thermal ALD of Ru on Ru(0001) from Ru(dmbd)(CO)3, then chd (doses: 10 Pa for 2 s then 100 Pa for 10 s, with 5 s purges, chd: 1,3-cyclohexadiene, dmbd: 2,3-dimethylbutadiene) was studied in a mean-field microkinetic model on optB88-vdW//rev-vdW-DF2 (worse than guessing on published processes) (remark: this model missed its lab check; the model has no sink for the precursor's carbon, so any that stays limits growth; no growth of Ru, with solid C favoured; that may be false, as this functional puts deposition too far uphill), where its net growth per cycle of ruthenium at a deposition temperature of 100 °C equals 0.00 atoms/nm², its net growth per cycle of ruthenium at a deposition temperature of 200 °C equals 0.00 atoms/nm² and its net growth per cycle of ruthenium at a deposition temperature of 300 °C equals 0.00 atoms/nm².